amorphous 3:1:2 indium-gallium-zinc oxide, Zn atom (bonded to 4 O; 3.00 Å from the defect) at interstitial H (charge +1; as a hydroxyl; nearest metals Zn at 2.3 Å, Zn at 2.4 Å, In at 2.6 Å, In at 2.6 Å and In at 2.8 Å) by LAK on r2SCAN geometries (remark: such values missed their lab check; a learned potential made the glass) → C_Q(⁶⁷Zn) 28.6 MHz
amorphous 1:3:2 indium-gallium-zinc oxide, Zn atom (bonded to 4 O; 2.67 Å from the defect) at an O vacancy holding one H (charge -1; as H on metal; the missing O was bonded to 1 In, 1 Ga and 1 Zn; nearest metals Zn at 1.5 Å, Ga at 1.6 Å, In at 2.4 Å, Ga at 3.1 Å and Zn at 3.3 Å) by LAK on r2SCAN geometries (remark: such values missed their lab check; a learned potential made the glass; the structure isn't a minimum in HSE06; metals trap two of the electrons, and in HSE06 such forms are almost never as stable as charge +1) → C_Q(⁶⁷Zn) -12.2 MHz
amorphous 1:1:2 indium-gallium-zinc oxide, Zn atom (bonded to 4 O at 1.83 to 2.08 Å), non-defective cell, melt-quench realization 4 by DFT (r2SCAN) (remark: such values missed their lab check; a learned potential made the glass) → C_Q(⁶⁷Zn) -30.1 MHz, EFG tensor asymmetry 0.64
amorphous 1:1:4 indium-gallium-zinc oxide, Zn atom (bonded to 5 O; 3.22 Å from the defect) at an O vacancy holding one H (charge -1; as H on metal; the missing O was bonded to 2 Ga and 1 Zn; nearest metals Ga at 1.8 Å, Zn at 1.9 Å, Ga at 2.7 Å, Ga at 3.1 Å and Ga at 3.4 Å) by DFT (r2SCAN) (remark: such values missed their lab check; a learned potential made the glass; it may ionize in a larger cell; metals trap two of the electrons, and in HSE06 such forms are almost never as stable as charge +1) → C_Q(⁶⁷Zn) 7.6 MHz, EFG tensor asymmetry 0.34
amorphous InGaZnO4 of low density (5.24 g/cm³), Zn atom (bonded to 4 O; 2.46 Å from the defect) at an O vacancy holding one H (charge -1; as H on metal; the missing O was bonded to 2 In and 1 Zn; nearest metals In at 1.6 Å, In at 1.8 Å, Zn at 2.2 Å, Zn at 2.6 Å and In at 3.4 Å) by DFT (r2SCAN) (remark: such values missed their lab check; a learned potential made the glass; metals trap two of the electrons, and in HSE06 such forms are almost never as stable as charge +1) → C_Q(⁶⁷Zn) 20.2 MHz, EFG tensor asymmetry 0.74
amorphous 3:2:1 indium-gallium-zinc oxide, Zn atom (bonded to 5 O; 3.82 Å from the defect) at an O vacancy (charge +2; the missing O was bonded to 3 In and 1 Ga; nearest metals In at 2.1 Å, In at 2.5 Å, In at 2.5 Å, Ga at 2.8 Å and Ga at 3.7 Å) by HSE06 on r2SCAN geometries (remark: such values missed their lab check; a learned potential made the glass) → C_Q(⁶⁷Zn) -20.2 MHz
amorphous In-Zn oxide (In:Zn = 1:3), Zn atom (bonded to 3 O; to 4 O without the defect; 1.81 Å from the defect) at an O vacancy (charge 0; the missing O was bonded to 1 In and 3 Zn; nearest metals Zn at 1.6 Å, Zn at 1.8 Å, In at 1.9 Å, Zn at 3.1 Å and Zn at 3.2 Å) by HSE06 on r2SCAN geometries (remark: such values missed their lab check; a learned potential made the glass; it may ionize in a larger cell) → C_Q(⁶⁷Zn) -18.5 MHz
a-GaZnO (Ga:Zn = 1:2), Zn atom (bonded to 4 O; 3.69 Å from the defect) at an O vacancy (charge 0; the missing O was bonded to 4 Zn; nearest metals Zn at 1.5 Å, Zn at 1.5 Å, Zn at 1.8 Å, Ga at 2.9 Å and Zn at 3.0 Å) by LAK on r2SCAN geometries (remark: such values missed their lab check; a learned potential made the glass; the sign means little, as η is near 1) → C_Q(⁶⁷Zn) 22.8 MHz
amorphous 4:2:3 indium-gallium-zinc oxide, Zn atom (bonded to 4 O; to 5 O without the defect; 3.96 Å from the defect) at interstitial H (charge -1; as a hydroxyl; nearest metals In at 2.3 Å, Zn at 2.5 Å, In at 2.6 Å, Zn at 2.8 Å and In at 2.9 Å) by DFT (r2SCAN) (remark: such values missed their lab check; a learned potential made the glass; metals trap two of the electrons, and in HSE06 such forms are almost never as stable as charge +1; includes a lasting rearrangement of the glass; the sign means little, as η is near 1) → C_Q(⁶⁷Zn) -19.1 MHz, EFG tensor asymmetry 0.91
a-InZnO (In:Zn = 1:1), Zn atom (bonded to 3 O; to 4 O without the defect; 2.11 Å from the defect) at an O vacancy (charge 0; the missing O was bonded to 2 In and 2 Zn; nearest metals Zn at 1.6 Å, In at 2.0 Å, Zn at 2.1 Å, In at 2.3 Å and Zn at 3.4 Å) by DFT (r2SCAN) (remark: such values missed their lab check; a learned potential made the glass; it may ionize in a larger cell; the sign means little, as η is near 1) → C_Q(⁶⁷Zn) 38.7 MHz, EFG tensor asymmetry 0.99
amorphous 2:1:2 indium-gallium-zinc oxide, Zn atom (bonded to 5 O; 3.14 Å from the defect) at interstitial H (charge -1; as a hydroxyl; nearest metals Zn at 2.5 Å, In at 2.7 Å, Ga at 2.7 Å, Ga at 2.9 Å and Ga at 3.0 Å) by LAK on r2SCAN geometries (remark: such values missed their lab check; a learned potential made the glass; it may ionize in a larger cell; metals trap two of the electrons, and in HSE06 such forms are almost never as stable as charge +1; includes a lasting rearrangement of the glass) → C_Q(⁶⁷Zn) -15.9 MHz
a-InZnO (In:Zn = 1:2), Zn atom (bonded to 4 O; 3.78 Å from the defect) at an O vacancy holding two H (charge 0; as two H on metals; the missing O was bonded to 2 In and 2 Zn; nearest metals Zn at 1.9 Å, In at 2.1 Å, In at 2.2 Å, Zn at 3.0 Å and Zn at 3.3 Å) by DFT (r2SCAN) (remark: such values missed their lab check; a learned potential made the glass) → C_Q(⁶⁷Zn) 19.2 MHz, EFG tensor asymmetry 0.57
amorphous Ga-Zn oxide (Ga:Zn = 1:1), Zn atom (bonded to 4 O at 1.93 to 2.00 Å), defect-free, quenched sample 1 by LAK on r2SCAN geometries (remark: such values missed their lab check; a learned potential made the glass; the sign means little, as η is near 1) → C_Q(⁶⁷Zn) 7.3 MHz
a-InZnO (In:Zn = 1:5), Zn atom (bonded to 4 O; 3.59 Å from the defect) at interstitial H (charge -1; as a hydroxyl; nearest metals Zn at 2.4 Å, Zn at 2.5 Å, In at 2.6 Å, Zn at 2.7 Å and In at 2.9 Å) by HSE06 on r2SCAN geometries (remark: such values missed their lab check; a learned potential made the glass; it may ionize in a larger cell; metals trap two of the electrons, and in HSE06 such forms are almost never as stable as charge +1) → C_Q(⁶⁷Zn) 19.5 MHz
amorphous 5:1:3 indium-gallium-zinc oxide, Zn atom (bonded to 4 O and 1 H; to 4 O without the defect; 1.76 Å from the defect) at interstitial H (charge -1; as H on metal; nearest metals Zn at 1.7 Å, Zn at 1.8 Å, Zn at 1.9 Å, In at 3.3 Å and In at 3.3 Å) by HSE06 on r2SCAN geometries (remark: such values missed their lab check; a learned potential made the glass; usually not the lowest form at this charge) → C_Q(⁶⁷Zn) 13.6 MHz
amorphous 10:1:1 indium-gallium-zinc oxide, Zn atom (with a share of the trapped electrons; neighbours O at 1.91 and 1.93 Å; nearest metal In at 2.57 Å; 4.62 Å from the defect) at interstitial H (charge -1; as a hydroxyl; nearest metals In at 2.6 Å, Ga at 2.6 Å, Ga at 2.8 Å, In at 2.8 Å and In at 3.1 Å) by LAK on r2SCAN geometries (remark: such values missed their lab check; a learned potential made the glass; it may ionize in a larger cell; metals trap two of the electrons, and in HSE06 such forms are almost never as stable as charge +1; includes a lasting rearrangement of the glass) → C_Q(⁶⁷Zn) 45.3 MHz, EFG tensor asymmetry 0.32
amorphous Ga-Zn oxide (Ga:Zn = 2:1), Zn atom (bonded to 3 O and 1 H; to 4 O without the defect; 1.80 Å from the defect) at interstitial H (charge -1; as H on metal; nearest metals Ga at 1.6 Å, Zn at 1.8 Å, Ga at 2.9 Å, Ga at 3.2 Å and Zn at 3.2 Å) by HSE06 on r2SCAN geometries (remark: such values missed their lab check; a learned potential made the glass; usually not the lowest form at this charge; includes a lasting rearrangement of the glass; the sign means little, as η is near 1) → C_Q(⁶⁷Zn) -24.8 MHz
amorphous Ga-Zn oxide (Ga:Zn = 5:1), Zn atom (bonded to 4 O; 2.60 Å from the defect) at an O vacancy holding two H (charge +2; as one H on metal and a hydroxyl; the missing O was bonded to 3 Ga; nearest metals Ga at 1.8 Å, Ga at 1.9 Å, Ga at 2.2 Å, Ga at 3.4 Å and Ga at 3.7 Å) by LAK on r2SCAN geometries (remark: such values missed their lab check; a learned potential made the glass) → C_Q(⁶⁷Zn) -25.5 MHz
amorphous 2:2:1 indium-gallium-zinc oxide, Zn atom (bonded to 4 O at 1.92 to 2.01 Å), non-defective cell, melt-quench realization 7 by DFT (r2SCAN) (remark: such values missed their lab check; a learned potential made the glass; the sign means little, as η is near 1) → C_Q(⁶⁷Zn) -19.8 MHz, EFG tensor asymmetry 0.94
amorphous 1:3:6 indium-gallium-zinc oxide, Zn atom (bonded to 4 O; 3.15 Å from the defect) at interstitial H (charge -1; as H on metal; nearest metals Zn at 1.7 Å, In at 1.9 Å, Zn at 2.8 Å, Zn at 2.9 Å and Zn at 3.2 Å) by HSE06 on r2SCAN geometries (remark: such values missed their lab check; a learned potential made the glass; usually not the lowest form at this charge) → C_Q(⁶⁷Zn) 27.6 MHz
amorphous In-Ga-Zn oxide (In:Ga:Zn = 5:1:6), Zn atom (bonded to 4 O; 3.09 Å from the defect) at an O vacancy holding one H (charge -1; as H on metal; the missing O was bonded to 1 In, 1 Ga and 1 Zn; nearest metals Ga at 1.6 Å, In at 2.2 Å, Zn at 2.9 Å, In at 3.3 Å and In at 3.5 Å) by LAK on r2SCAN geometries (remark: such values missed their lab check; a learned potential made the glass; it may ionize in a larger cell; metals trap two of the electrons, and in HSE06 such forms are almost never as stable as charge +1) → C_Q(⁶⁷Zn) -17.8 MHz